HgBeSe$_{2}$ in I-42d, (102) slab, outermost layer Se, subsurface Hg$_{2}$Be$_{2}$Se$_{2}$, from the bulk band edges by HSE06 → electron affinity 4.28 eV
majindeite (Mg$_{2}$Mo$_{3}$O$_{8}$), point defect V$_\text{O}$, 2a (0, 0, 0.08) by DD-RSH-CAM (remark: further charges may be stable) → transition level above valence band (+1/0) 1.19 eV, transition level below conduction band (+1/0) 1.09 eV
MgGa$_{2}$ in P6$_{3}$/mmc, (10-10) slab, outermost layer a half-occupied layer of Mg, subsurface Ga by r²SCAN → work function 3.90 eV
SrIrIn$_{6}$ in Pmma, (100) slab, outermost layer In, subsurface SrIrIn$_{2}$ by r²SCAN → work function 3.67 eV
double perovskite Ca$_{2}$ScSbO$_{6}$, point defect Fe$_\text{Sc}$ by r2SCAN with HSE06 band edges (remark: further charges may be stable) → zero phonon line (hole capture at charge -1) 3.85 eV, relaxation energy (hole capture at charge -1) 0.84 eV, mean phonon energy (hole capture at charge -1) 76 meV, lower bound on the Huang Rhys factor (hole capture at charge -1) 11.0, classical barrier to nonradiative capture (hole capture at charge -1) 2.71 eV, emission peak if radiative (hole capture at charge -1) 3.02 eV
Sc3RhC4 in Immm, (112) surface, ending in C over Sc by r²SCAN → work function 3.53 eV
monoclinic zirconium dioxide in P2$_{1}$/c, Sc$_\text{Zr}$-La$_\text{Zr}$ complex by r²SCAN (remark: the host may rearrange around La_Zr–Sc_Zr(+1); a lower state of La_Zr–Sc_Zr(+1) may be missing; the host may rearrange around La_Zr–Sc_Zr(0)) → transition level above valence band (+1/0) 0.04 eV
In$_{2}$GeS$_{4}$ in Pnma, (001) slab, outermost layer S, subsurface S by r²SCAN → surface energy 0.33 J/m²